Computed values

hafnium platinum sulfide HfPtS4 (#12), 2D sheet, 2-layer | DFT-LDA | energy of cleavage 0.3 J/m²